{"compound": "vapor-phase conversion of SiF4 and SiH2I2 into SiF3I and SiH2FI by exchange of ligands", "method": "transition-state theory with Eckart tunneling on r2SCAN-D4//ωB97X-D3(BJ)", "remark": "not checked against measurements", "log₁₀ of the rate coefficient in cm³ molecule⁻¹ s⁻¹ at 100 °C in the high-pressure limit": -36.8, "log₁₀ of the rate coefficient in cm³ molecule⁻¹ s⁻¹ at 200 °C in the high-pressure limit": -32.0, "log₁₀ of the rate coefficient in cm³ molecule⁻¹ s⁻¹ at 300 °C in the high-pressure limit": -28.9, "log₁₀ of the rate coefficient in cm³ molecule⁻¹ s⁻¹ at 400 °C in the high-pressure limit": -26.7}
{"compound": "a-GaZnO (Ga:Zn = 5:1)", "system": "Ga atom (bonded to 4 O and 1 H; to 4 O without the defect; 1.73 Å from the defect) at interstitial H (charge -1; as H on metal; nearest metals Zn at 1.7 Å, Ga at 1.7 Å, Ga at 2.6 Å, Ga at 2.6 Å and Ga at 3.3 Å)", "method": "r²SCAN", "remark": "such values missed their lab check; a learned potential made the glass; usually not the lowest form at this charge", "gallium-71 quadrupolar coupling C_Q [MHz]": 22.1, "quadrupole asymmetry parameter η": 0.30}
{"compound": "Si-centred dangling bond with O₂Si back-bonds near the interface of SiO2 grown on Si(111)", "system": "1.4 Å into the amorphous SiO2 from interface 1, total charge +1, reaction: Si-H + H in a bond of the channel → bare Si + H2", "method": "HSE", "remark": "one path at one site in one model; this method missed its lab check", "energy of the activated complex (ref. neutral DB alone, H2(g) and one hole at the Si VB edge) [eV]": 0.36, "product-state energy referenced to the neutral dangling bond alone, gaseous H2 and a hole at the valence band edge of Si [eV]": -0.72}
{"compound": "initially bare InP(110), after adsorbing 16.3 Br per nm²", "system": "reaction 1/2 Br2(g) → Br(surface), 1.47 nm² cell", "method": "r2SCAN+rVV10", "remark": "this method missed its lab check on metals; a lower structure may exist; a rebuilt layer, which a real surface needn't reach", "ΔE_r averaged over coverage from 0 to this value [eV]": -1.30, "mean reaction energy between 12.2 nm⁻² and this coverage [eV]": -0.93}
{"compound": "loss of one H atom from adsorbed NH3 to the Mo(110) surface, leaving NH2* and H*, at a PF3 precoverage of 3.6 per nm²", "system": "A = 1.12 nm²", "method": "harmonic transition-state theory on RPBE//rev-vdW-DF2", "remark": "any barrier to entering the layer is left out", "log10 of the unblocked reaction probability per gas-surface encounter at 300 °C (no blocking by the layer)": -3.7}
{"compound": "polar Pca2₁ phase of HfO2 with 6.25 cat.% Lu and compensating vacancies on 1.56% of O sites", "system": "film orientation (001), +2% biaxial strain, Hf30Lu2O63 simulation cell, one quasi-random structure", "method": "r2SCAN+rVV10", "crystal density [g/cc]": 10.150, "effective frequency of the polar phonons [cm^-1]": 284}
{"compound": "amorphous InGaZnO4 of low density (5.24 g/cm³)", "system": "O atom (neighbours Ga at 1.79 Å (which has 4 O), Zn at 1.87 Å (4 O), In at 2.15 Å (5 O)), defect-free, quenched sample 6, 1 eV broadening, energy scale calibrated to ZnO's measured peak", "method": "r2SCAN with a full core hole", "remark": "such values missed their lab check; a learned potential made the glass", "E_onset (O K-edge, σ = 0.25 Mb) [eV]": 532.28, "centroid energy of the O K-edge absorption spectrum between 528 and 548 eV [eV]": 538.77, "O K-edge XANES peak energy (peak 1 of 2) [eV]": 535.3, "O K-edge XAS peak position (peak 2 of 2) [eV]": 544.4}
{"compound": "the gas-phase ligand exchange Sn(CH3)4 + GeH4 → SnH(CH3)3 + GeH3CH3", "method": "PBE0-D3(BJ)//ωB97X-D3(BJ)", "remark": "not checked against measurements", "enthalpic barrier at 298 K from infinitely separated reactants along the singlet reaction path [kJ mol⁻¹]": 267.5}
{"compound": "rhombohedral NbLiO3", "space_group": "R3c", "system": "Rh dopant on a Li site", "method": "HSE", "emission bandwidth at room temperature for electron capture by a center of charge +3 [eV]": 0.63}
{"compound": "reaction Ru(CH3)(Cp)* → Ru(Cp)* + CH3* on Ru(0001)", "method": "harmonic transition-state theory on RPBE//rev-vdW-DF2", "remark": "an adsorbate's ring lies on the surface, and has nearly left its metal; the barrier may be far too high, as the top wasn't joined to the reactant; no saddle, as the path falls straight to the products", "log10 of the forward rate constant in s⁻¹ at 200 °C": 12.2, "log10 of the forward rate constant in s⁻¹ at 300 °C": 12.2, "log10 of the forward rate constant in s⁻¹ at 400 °C": 12.1}
{"compound": "reaction SiH(CH3)3 + H2O2 → Si(OH)(CH3)3 + H2O in aqueous solution", "system": "1 M in pure H2O, no dissociation, no explicit solvent waters", "method": "LC-ωPBE-D3(BJ)/SMD//B3LYP-D4", "remark": "checked against only a few measurements", "Gibbs free energy change for the reaction at 25 °C [kJ mol⁻¹]": -436.2}
{"compound": "α-NbO2", "space_group": "I41/a", "system": "Si interstitial", "method": "DD-RSH-CAM", "remark": "this charge state isn't settled", "minimum Si–O interatomic distance in charge state +4 [angstrom]": 1.67}
{"compound": "amorphous oxide with a metal composition of In:Ga:Zn = 10:1:1", "system": "In atom (bonded to 5 O at 2.00 to 2.31 Å), defect-free quenched configuration #7", "method": "r2SCAN with semicore states", "remark": "such values missed their lab check, which had only other elements; a learned potential made the glass", "¹¹⁵In C_Q [MHz]": -367}
{"compound": "short-circuited TiN(111)/AlN(0001)/TiN(111) capacitor with a wurtzite film and Ti-terminated electrodes", "system": "8 cation planes thick, rock-salt TiN strained to fit the film, abrupt single-domain model, with 2/3 N added for each outermost cation at its top interface, polarized away from the top interface", "method": "r2SCAN+rVV10", "remark": "not checked against measurements; an electrode reconstructed; includes any change in the interface's reconstruction", "ΔE vs. the stoichiometric interface (ref. N2, 0 K, uncorrected) [eV per N added]": -0.24}
{"compound": "a-InGaO (In:Ga = 3:1)", "system": "O atom (bonded to 2 In and 1 Ga; to 3 In and 1 Ga without the defect; 3.00 Å from the defect) at interstitial H (charge -1; as a hydroxyl; nearest metals Ga at 2.3 Å, Ga at 2.4 Å, In at 2.8 Å, In at 3.0 Å and In at 3.1 Å)", "method": "r²SCAN", "remark": "such values missed their lab check; a learned potential made the glass; it may ionize in a larger cell; metals trap two of the electrons, and in HSE06 such forms are almost never as stable as charge +1", "¹⁷O quadrupole coupling constant (C_Q) [MHz]": 3.17, "quadrupole asymmetry parameter η": 0.63}
{"compound": "In2O3 with an amorphous structure", "system": "O atom (bonded to 4 In; 2.58 Å from the defect) at interstitial H (charge -1; as a hydroxyl; nearest metals In at 2.5 Å, In at 2.7 Å, In at 2.9 Å, In at 2.9 Å and In at 3.1 Å)", "method": "LAK on r2SCAN geometries", "remark": "such values missed their lab check; a learned potential made the glass; the structure isn't a minimum in HSE06; it may ionize in a larger cell; metals trap two of the electrons, and in HSE06 such forms are almost never as stable as charge +1", "¹⁷O quadrupole coupling constant (C_Q) [MHz]": 3.78}
{"compound": "amorphous Si3N4 with areal densities of 4.3 × 10¹⁴ NH2/cm² and 4.3 × 10¹⁴ NH/cm²", "system": "C atom (in a molecule with no bond to the surface; bonded to 2 H, O and C) of intact adsorbed EtOH, surface coverage 0.86 nm⁻²", "method": "r2SCAN ΔSCF on r2SCAN+rVV10 geometries", "remark": "its lab check passed, but had no case like this; one small patch, and a learned potential made the glass; the surface is metastable, as it has a lower form", "C 1s core-level binding energy (CLBE, from the surface's pre-adsorption vacuum level, aligned to one measured peak) [eV]": 290.84}
{"compound": "Nb4N3", "space_group": "I4/mmm", "system": "Fe interstitial", "method": "optB86b-vdW on r2SCAN geometries", "remark": "not checked against measurements", "heat of solution of Fe from bulk iron [eV]": 2.89}
{"compound": "the aqueous cleavage of the Ga-N bond of Ga(OH)2(H2O)-NH2 (a cluster model of GaN) by acid hydrolysis with H3O⁺", "system": "3 further explicit waters, etchant at 1 mol/L, hydrolysis", "method": "r2SCAN-D4/SMD//B3LYP-D4", "remark": "this method missed its lab check; the metal has fewer neighbors than in many solids, so may react far more easily than its film; the metal may hold too few waters; ωB97M-V's barriers on metals are below measured ones", "activation free energy at 25 °C (largest rise from the reactants or any earlier minimum) [kJ mol⁻¹]": 50.2, "log10 of the pseudo-first-order Eyring rate constant per bond in s⁻¹ at 25 °C and 1 mol/L etchant": 4.0}
{"compound": "SiCl adsorbed on the Si-terminated (112) surface of tetragonal WSi2 precovered with Si at 14.5 nm⁻²", "system": "A = 1.24 nm²", "method": "rev-vdW-DF2", "remark": "the surface itself rearranges; the layer rearranges into a lower form than its reference; the search may have missed a lower arrangement of the layer", "total net Bader charge summed over the adsorbate atoms [e]": -0.08, "work function change upon adsorption, ΔΦ [eV]": 0.19, "highest unscaled harmonic adsorbate frequency ω_max [cm^-1]": 500}
{"compound": "AlN(0001) with every outermost Al singly capped (NH2:NH3 = 3:1), after adsorptive uptake of 4.0 HCl nm⁻²", "system": "reaction HCl(g) → HCl(surface, split or whole), cell area 1.00 nm²", "method": "RPBE//r2SCAN+rVV10", "remark": "not checked against measurements; the polar slab has an unscreened field", "ΔE_r averaged over coverage from 0 to this value [eV]": -0.93, "mean reaction energy between 2.0 nm⁻² and this coverage [eV]": -0.66}
{"compound": "aqueous cleavage of the Si-N bond of Si(SiH3)(NH2)2-NHSiH3 (a cluster model of silicon-rich nitride) by HF with H3O⁺", "system": "3 extra explicit H2O, [preassociated etchant] = 1 M, associative mechanism", "method": "LC-ωPBE-D3(BJ)/SMD//B3LYP-D4", "remark": "this method missed its lab check; in ωB97M-V/SMD it lies below a neighboring minimum, so is no barrier from that side", "relative Gibbs energy of TS2 (2 H transfers, 25 °C, separated reactants = 0) [kJ mol⁻¹]": -47.2}
{"compound": "an adlayer of CuCp on Al/Cu-terminated θ-CuAl2(101)", "system": "1.88 nm² cell", "method": "rev-vdW-DF2", "remark": "at best metastable in rev-vdW-DF2", "work function of the adsorbate-covered surface at 1.6 per nm² [eV]": 4.03, "Δq_Bader per adsorbate (mean, negative for electron gain) at 1.6 nm⁻² [e]": -1.33, "work function of the adsorbate-covered surface at 2.1 per nm² [eV]": 4.07, "Δq_Bader per adsorbate (mean, negative for electron gain) at 2.1 nm⁻² [e]": -1.18, "work function of the adsorbate-covered surface at 3.7 per nm² [eV]": 4.37, "Δq_Bader per adsorbate (mean, negative for electron gain) at 3.7 nm⁻² [e]": -1.06}
{"compound": "zinc blende SiGe", "system": "Ag dopant on a Si site, an ordered alloy, charge -2, spin 1/2, about C1 symmetry, nucleus: Ag with 4 Ge at 2.44 to 2.49 Å, part of the defect, 2.49 Å from the atom with the most spin", "method": "DD-PBE0 on HSE06 geometries", "net spin within the atom's Voronoi cell [electrons]": 0.145}